compound & symmetry & case & theory & remark & result \\
\hline
adsorbed NO on clean In0.5Ga0.5As(110) & - & coverage 0.69 per nm², intact & r2SCAN+rVV10 & the alloy is an ordered stand-in; a bond of the surface opens & net Bader charge on the adsorbate -1.51 e; vacuum level shift on adsorption 0.04 eV; magnitude of the adsorbate's Hirshfeld spin moment 0.41 μB \\
IrCl(CO)3* dissociation into IrCl(CO)2* and CO* on O-precovered Ir(111) (7.8 O/nm²) & - & 1.03 nm² cell & harmonic transition-state theory on r2SCAN+rVV10//rev-vdW-DF2 & the same calculation in rev-vdW-DF2 missed its lab check on clean surfaces' barriers; the layer rearranges into a higher form than its reference, and a lower one may exist; may be too fast, as any rise to the separated fragments isn't counted & log10 of the forward rate constant in s⁻¹ (200 °C) 8.7; log10 of the forward rate constant in s⁻¹ (300 °C) 9.4; log10 of the forward rate constant in s⁻¹ (400 °C) 9.8; log10 of the reaction probability per collision from the gas (300 °C, if the layer doesn't block it) 0.0 \\
HfO2/SiO2/Si(001) & - & Hf atom (bonded to 6 O at 1.95 to 2.47 Å; 2.5 Å from the defect's centre; 0.6 Å into the amorphous HfO2 from the SiO2/HfO2 interface nearest the channel's upper face) at an O vacancy (charge 0; 1.6 Å into the amorphous HfO2 from the SiO2/HfO2 interface nearest the channel's upper face) in a stack & HSE06 & one small model of the interface; atoms move off their sites; the defect has rebonded away from its first site & intrinsic-atomic-orbital (IAO) charge of Hf (ground state) 1.61 e \\
O vacancy near the interface of amorphous HfO2 on monolayer WS2 & - & 5.1 Å into the amorphous HfO2 from interface 2, at a site bonded to 3 Hf & HISS & one site in one model; one charge is only metastable; the defect moves or rebonds away from this site; not converged with the cell's size; a lower structure may be missing; the same calculation in HSE06 missed its lab check & transition level above valence band of monolayer WS2 (+2/+1) 5.49 eV; transition level above valence band of monolayer WS2 (+2/0) 4.00 eV \\
amorphous indium gallium zinc oxide with an atomic ratio of In:Ga:Zn = 1:2:1 & - & In atom (bonded to 6 O; to 5 O without the defect; 2.69 Å from the defect) at interstitial H (charge -1; as a hydroxyl; nearest metals In at 2.7 Å, In at 2.9 Å, Ga at 3.1 Å, Ga at 3.2 Å and In at 3.2 Å) & HSE06 on r2SCAN geometries & such values missed their lab check, which had only other elements; a learned potential made the glass; metals trap two of the electrons, and in HSE06 such forms are almost never as stable as charge +1; includes a lasting rearrangement of the glass & quadrupole coupling C_Q of ¹¹⁵In -166 MHz \\
V_O + N near the interface of a-HfO2 on a-In3GaZn2O8 & - & 0.0 Å into the amorphous HfO2 from interface 2 & HISS & one site in one model; shallow levels aren't counted; a nearby site is lower; a lower state of another sort isn't counted; includes a wider rearrangement of the stack; a more oxidized form may be more stable & stable charge with the Fermi level at the VBM of amorphous In3GaZn2O8 5 e \\
diamond-cubic Ge & Fd-3m & Pt on Ge's site, in its lowest form at each charge & HSE06 & the spin is unsure & relaxation volume (charge -1, Fermi level at the valence band top) -0.5 Å³; relaxation volume (charge -1, Fermi level at the conduction band bottom) -8.6 Å³; slope of the formation energy with tensile biaxial strain in the (001) plane (charge -1, Fermi level at the valence band top, minimum over orientations) -104 meV/%; slope of the formation energy with tensile biaxial strain in the (001) plane (charge -1, Fermi level at the valence band top, maximum over orientations) 56 meV/%; slope of the formation energy with tensile strain under uniaxial stress along [110] (charge -1, Fermi level at the valence band top, minimum over orientations) -95 meV/%; slope of the formation energy with tensile strain under uniaxial stress along [110] (charge -1, Fermi level at the valence band top, maximum over orientations) 28 meV/% \\
antiparallel bilayer of H-WTe2 on PtS2 in AbC BaB stacking & - & sites lettered from the bottom, anions in capitals, strained to a common lattice & LDA & not checked against measurements & energy relative to AbC AcA stacking 36.19 meV per unit cell; interlayer spacing between the facing atomic planes 3.049 Å; electrostatic potential step (vacuum above minus below) 292.4 mV; interlayer shear mode of rigid layers 16.5 cm-1; interlayer breathing mode of rigid layers 27.0 cm-1 \\
addition reaction VOCl3 + BCl3 → V(BCl2O)Cl4 in the gas phase & - & - & transition-state theory with Eckart tunneling on ωB97M-V//ωB97X-D3(BJ) & not checked against measurements; may be far slower at low pressure & log10 of the reaction probability per collision (100 °C, high-pressure limit) -15.9; log10 of the reaction probability per collision (200 °C, high-pressure limit) -13.9; log10 of the reaction probability per collision (300 °C, high-pressure limit) -12.5; log10 of the reaction probability per collision (400 °C, high-pressure limit) -11.5 \\
beta-gallia & C2/m & pair made of a Be dopant on a Ga site and a C dopant on an O site, charge 0, spin 1/2, on the Ga site with 4 O at a mean 1.84 Å and the O site with 3 Ga at a mean 1.87 Å, about C1 symmetry, nucleus: Be with 3 O at 1.61 to 1.67 Å, part of the defect, 2.35 Å from the atom with the most spin & DD-PBE0 on HSE06 geometries & this charge is never the stable one & isotropic ⁹Be hyperfine coupling a -2.79 MHz; axial ⁹Be hyperfine coupling b (A∥ = a + 2b) -1.69 MHz; quadrupole coupling eQVzz/h of ⁹Be 1.68 MHz; net spin on the atom (in its Voronoi cell) 0.070 electrons \\
gaseous ScCp2Br⁺ & - & doublet, cation of: bromobis(cyclopentadienyl)scandium & ωB97X-D3(BJ) & - & highest Hirshfeld spin population on one cyclopentadienyl ligand 0.66; Hirshfeld spin population on the Br atom 0.23 \\
wurtzite aluminum nitride & - & pair made of a Hf dopant on an Al site and a Sc dopant on an Al site, charge -1, spin 1, about Cs symmetry, nucleus: Sc with 4 N at 2.09 to 2.15 Å, part of the defect, 2.79 Å from the atom with the most spin & PBEsol on HSE06 geometries & - & net spin on the atom (in its Voronoi cell) 0.528 electrons \\
YPt2Si2 & I4/mmm & - & PBEsol & not checked against measurements; the phonons aren't converged; the lattice has imaginary phonons at 295 K in one or more functionals & product ρλ of resistivity and mean free path (constant mean free path, along a) 12.5 ×10⁻¹⁶ Ω m²; product ρλ of resistivity and mean free path (constant mean free path, along c) 8.99 ×10⁻¹⁶ Ω m²; product ρλ of resistivity and mean free path (constant mean free path, averaged over directions) 11.0 ×10⁻¹⁶ Ω m² \\
SiH3N(CH3)2* → N(CH3)2* + SiH3* on MnP-type RhSi(011) (axes b < a < c), Si termination, 12.6 Si per nm² precoverage & - & 1.58 nm² cell & rev-vdW-DF2 & this method missed its lab check on clean surfaces' barriers; the surface itself rearranges; the search may have missed a lower arrangement of the layer; DFT didn't follow the whole path; it binds differently on the clean surface & energy of the transition state less that on the clean surface, both relative to the gas 0.68 eV \\
wurtzite beryllia & P63mc & P dopant on a Be site, charge +1, no free-carrier scattering, 1e20 defects/cm³, averaged over directions & HSE06 (partly with r2SCAN force constants) + T-matrix and Boltzmann transport & the same calculation in r2SCAN missed its lab check on dopants that give free carriers; the defect's scattering is probably a little low; from a small supercell, whose images affect the defect strongly & lattice thermal conductivity at 200 K 134 W/(m K); lattice thermal conductivity at 400 K 107 W/(m K); lattice thermal conductivity at 600 K 84.3 W/(m K) \\
nitrogen-containing SiO2 on the ±(0001) surfaces of 4H-SiC & - & O atom (bonded to 2 Si at 1.59 to 1.70 Å with an angle of 134°; 1.8 Å from the defect's centre; 2.1 Å into the amorphous SiO2 from the interface at the C face (000-1) of 4H-SiC) at an O vacancy (charge +2; 1.5 Å into the amorphous SiO2 from the interface at the C face (000-1) of 4H-SiC) in a stack & HSE06 & one small model of the interface & intrinsic-atomic-orbital (IAO) charge of O (ground state) -0.87 e \\
reaction Ti(N(CH3)2)2Cl2* + SiH3* → Ti(N(CH3)2)2Cl* + SiH3Cl* on Si-terminated C49-TiSi2(021) (axes a < c < b) & - & - & optB88-vdW//rev-vdW-DF2 & the same calculation in rev-vdW-DF2 missed its lab check & activation barrier from the separately adsorbed reactants 1.07 eV \\
N on Si's site near the interface of SiO2 on Si(001) (model 3) & - & 0.8 Å into the amorphous SiO2 from interface 1 & r2SCAN & one site in one model; includes a wider rearrangement of the stack; its rebonding leaves an atom further out short of a bond; the same calculation in HSE06 missed its lab check & transition level above valence band of Si (+1/0) 0.12 eV; transition level above valence band of Si (0/-1) 0.64 eV \\
Mn diffusion along the coincidence interface of Ru(0001) with Ti-terminated TiN(111) & - & matched at 16:13 surface cells, rotated by 13.9°, TiN strained by 0.3% and 0.3% & PBEsol & the same calculation in r2SCAN missed its lab check; an idealized interface & energy of the substitutional Mn above the most stable state of Mn there 0.00 eV; energy of the pair of substitutional Mn and a vacancy on Ru sites above the most stable state of Mn there 1.78 eV; energy of the Mn interstitial or interstitialcy above the most stable state of Mn there 3.21 eV \\
α-Al2O3 & R-3c & vanadium (V, which isn't a vacancy) on Al's site, net spin 1 μB at charge +1 and 2 μB at charge 0 & DD-r2SCAN & from an extrapolated curve; such barriers missed their lab check, and real ones can be far lower & classical capture barrier from the configuration-coordinate curves (hole capture at charge 0) 0.83 eV \\
H-covered Si0.5Ge0.5(100)(2×1) (two H per dimer, one on each atom) & - & recoil ejection of Si from the surface, kick along the outward normal to the Si atom, which has 3 Si-Ge and 1 Si-Si bonds to the surface and lies 2.69 Å below the highest atom, 1.22 nm² cell at 0 K, one trajectory after a recoil of 11.6 eV & r2SCAN molecular dynamics & - & magnetic moment within the Si's atomic spheres (at 6.16 fs) 0.00 μB; magnetic moment within the Si's atomic spheres (at 13.05 fs) 0.00 μB; magnetic moment within the Si's atomic spheres (at 19.52 fs) 0.00 μB; magnetic moment within the Si's atomic spheres (at 27.62 fs) 0.01 μB; magnetic moment within the Si's atomic spheres (at 36.2 fs) 0.02 μB; magnetic moment within the Si's atomic spheres (at 45.46 fs) 0.02 μB \\
zircon-type hafnium orthosilicate & - & pair made of a Si antisite on the Hf site and an O-site vacancy, charge -1, spin 1/2, about C1 symmetry, nucleus: Hf with 7 O at 2.06 to 2.32 Å, 3.92 Å from the atom with the most spin & HSE06 & the isotropic part lacks core polarization & isotropic ¹⁷⁷Hf hyperfine coupling a 2.11 MHz; axial ¹⁷⁷Hf hyperfine coupling b (A∥ = a + 2b) 0.76 MHz \\
monoclinic HfO2 & P21/c & Pd on Hf's site, charge +1, spin 1/2, about C1 symmetry, nucleus: Hf with 7 O at 2.04 to 2.26 Å, 4.73 Å from the atom with the most spin & HSE06 & hardly checked against measurements for such a metal; the isotropic part lacks core polarization & isotropic ¹⁷⁷Hf hyperfine coupling a 0.34 MHz; axial ¹⁷⁷Hf hyperfine coupling b (A∥ = a + 2b) 0.56 MHz \\
interstitial O near the interface of amorphous Al2O3 on bixbyite In2O3(001) & - & 5.0 Å into the amorphous Al2O3 from interface 1, bonded to 2 Al + 1 O at charge 0, bonded to 3 Al at charge -2, Fermi level at the VBM of bixbyite In2O3, against O2 molecules & r2SCAN & one site in one model; its depth differs with its charge; not checked against measurements & formation energy (charge -1) 2.44 eV; formation energy (charge -2) 3.60 eV \\
heavily Cd-doped γ-InSe (R3m), [Cd] = 5.3×10²⁰ cm⁻³ (3.12% of In sites) & - & bulk layered crystal, periodic array of neutral dopants, site beside 3 Se and 1 In (in its layer's lower half, along z), at the undoped r2SCAN+rVV10 lattice, site symmetry 3m, no spin-orbit coupling & TASK on r2SCAN+rVV10 geometries & the same calculation in HSE06 missed its lab check; another form is close in energy, and other methods may prefer it & rise of the absorption edge (undoped host with as many holes in rigid bands) 0.607 eV; optical effective mass (undoped host with as many holes in rigid bands) 0.579 m_e; unscreened plasma energy (undoped host with as many holes in rigid bands) 1.12 eV \\
low quartz (silicon dioxide) & - & pair made of a P dopant on a Si site and a Si-site vacancy, net spin 0 μB at charge -1 and 1 μB at charge -2 & HISS & one charge is never the lowest (negative U) & mass-weighted displacement ΔQ between the charge states (-1/-2) 9.54 amu^½ Å; largest displacement of an atom between the charge states (-1/-2) 1.23 Å \\
Mg/Zr co-doped zinc-blende Al0.75Sc0.25N (2.08% Mg and 2.08% Zr, as fractions of cation sites) & - & stress-free, one quasi-random Al34Sc12ZrMgN48 cell & LDA & the same calculation in HSE06 missed its lab check & theoretical band gap (counting any defect levels) 2.6 eV \\
amorphous In-Ga-O with In:Ga = 3:1 & - & O atom (bonded to 4 In; 2.79 Å from the defect) at an O vacancy holding one H (charge +1; as H on metal; the missing O was bonded to 3 In and 1 Ga; nearest metals In at 2.0 Å, In at 2.4 Å, Ga at 2.5 Å, In at 2.6 Å and In at 2.8 Å) & r2SCAN & not checked against measurements; a learned potential made the glass; includes a lasting rearrangement of the glass; without the cell's charged background, about 0.2 eV higher per unit of positive charge; with the core hole its sign may differ & initial-state O 1s binding-energy shift (relative to its element's mean in the defect-free film) 0.22 eV; initial-state O 1s binding-energy shift (relative to the same atom without the defect) -0.05 eV \\
gaseous MnCp(CO)2(N2)⁺ & - & doublet, cation of: dicarbonyl(cyclopentadienyl)(dinitrogen)manganese & r2SCAN-D4//ωB97X-D3(BJ) & - & electronic energy of the quartet relative to the doublet 0.88 eV; electronic energy of the sextet relative to the doublet 1.54 eV \\
O-deficient site (V_O) with 2 H added, close to the a-La2O3/a-SiO2 interface & - & 0.5 Å into the amorphous La2O3 from interface 1 & TASK & one site in one model; shallow levels aren't counted; the passivant doesn't stay bonded at the defect; includes a wider rearrangement of the stack; its depth differs with its charge & stable charge with the Fermi level at the VBM of amorphous La2O3 4 e; stable charge with the Fermi level at the CBM of amorphous La2O3 0.00 e \\
cubic lanthanum(III) oxide & - & Ag in an interstitial position & r2SCAN & this charge state isn't settled & distance from the Ag atom to its nearest neighbour, O (charge +3) 2.07 Å \\
aqueous cleavage of the Si-N bond of Si(OSi(OH)3)(OH)2-NHSiH3 (a cluster model of nitride with silica on it) by H3PO4 with H3O⁺ & - & 3 further explicit waters, etchant at 1 mol/L, its parts already together, associative path & ωB97M-V/C-PCM//B3LYP-D4 & this method missed its lab check; ωB97M-V's Si-N barriers are far below those from measured etch rates & Gibbs energy barrier at 25 °C (largest rise from the reactants or any minimum reached first) 30.1 kJ/mol; log10 of the Eyring rate per bond in s⁻¹ (25 °C, 1 mol/L of preassociated etchant) 7.5 \\